We ran HSE06 on CaMg5Ag2 (Immm) (remark: doubtful: it includes the strain energy of another functional's geometry) and found that its E_form is -0.13 eV atom⁻¹.

We ran r2SCAN+D3(BJ)-ATM on Ti4SiC2S (P-6m2) and found that its E_form is -1.20 eV atom⁻¹.

When TaHf2Se3Te3 (Cm) is calculated with LDA (remark: doubtful: it includes the strain energy of another functional's geometry), the E_form is -0.86 eV atom⁻¹.

When WMoGe2 (P-6m2) is calculated with r2SCAN+SOC (remark: doubtful: it includes the strain energy of another functional's geometry), the E_form is 0.12 eV atom⁻¹.

When WTaN (P4/nmm) is calculated with r2SCAN, the E_form is -0.83 eV atom⁻¹.

We ran PBEsol on InAu3Pd (Cmcm) and found that its E_form is -0.24 eV atom⁻¹.

We ran r2SCAN+SOC on Sn6InCu3Au2 (R-3) (remark: doubtful: it includes the strain energy of another functional's geometry) and found that its E_form is -0.02 eV atom⁻¹.

We ran HSE06 on IrMoTaTi (F-43m) (remark: doubtful: it includes the strain energy of another functional's geometry) and found that its E_form is -0.73 eV atom⁻¹.

When GaIn3TeSe2S (Pm) is calculated with HSE06+D3(BJ) (remark: doubtful: it includes the strain energy of another functional's geometry), the E_form is -0.56 eV atom⁻¹.

When SiGe3S8 (P1) is calculated with rVV10, the E_form is -0.50 eV atom⁻¹.

When W2MoNb2Ta (C2/m) is calculated with PBEsol, the E_form is -0.07 eV atom⁻¹.

We ran LDA on CsRbCd2P2 (P-3m1) (remark: doubtful: it includes the strain energy of another functional's geometry) and found that its E_form is -0.34 eV atom⁻¹.

We ran PBEsol on NiRhRu4 (P3m1) and found that its E_form is 0.06 eV atom⁻¹.

We ran PBEsol on NiCoFeMn (I-4m2) and found that its E_form is 0.02 eV atom⁻¹.

We ran r2SCAN+D3(BJ) on Pt4SSe4Te3 (Pm) and found that its E_form is -0.42 eV atom⁻¹.

When GaIn2TeSe2 (P3m1) is calculated with PET-OMat-S+D3(BJ) (machine-learned potential), the E_form is -0.41 eV atom⁻¹.

We ran MACE-MPA-0 (machine-learned potential) on ZrTi2Ni4Ge4 (Imm2) and found that its E_form is -0.61 eV atom⁻¹.

When Ca2Ag (I4/mcm) is calculated with LDA (remark: doubtful: it includes the strain energy of another functional's geometry), the E_form is -0.21 eV atom⁻¹.

We ran MACE-MPA-0 (machine-learned potential) on MnCoFe6Pd2Ni2 (Pm) and found that its E_form is 0.04 eV atom⁻¹.

We ran r2SCAN on Hf2NiZnN (P4/nmm) and found that its E_form is -0.93 eV atom⁻¹.

We ran r2SCAN on SnFe2Ba3O9 (P-3m1) and found that its E_form is -2.26 eV atom⁻¹.

We ran MACE-MPA-0+D3(BJ) (machine-learned potential) on Rb2TeBr6 (I4/m) and found that its E_form is -1.37 eV atom⁻¹.

We ran MACE-MPA-0 (machine-learned potential) on Al4Sc2As5Se (C2) and found that its E_form is -0.60 eV atom⁻¹.

We ran HSE06 on SnLaO (P4/nmm) (remark: doubtful: it includes the strain energy of another functional's geometry) and found that its E_form is -2.27 eV atom⁻¹.